B3LYP-D4/C-PCM predicts that the aqueous cleavage of the Ge-Si bond of Ge(SiH3)(OH)2-SiH3 (a cluster model of SiGe) by two HF (3 further explicit waters, etchant at 1 mol/L, its parts already together, direct path with no adduct) (remark: this method missed its lab check; ωB97M-V's barriers for Ge and SiGe are far above those from measured etch rates) has a Gibbs energy rise at 25 °C (between the two points that set ωB97M-V's barrier) of 160.6 kJ/mol.

PBEsol predicts that Mo at the Al position (Mo$_\text{Al}$) in CsCl-type RuAl (remark: not checked against measurements) has an isotropic principal value of the elastic dipole (positive if it expands the crystal) of 3.8 eV.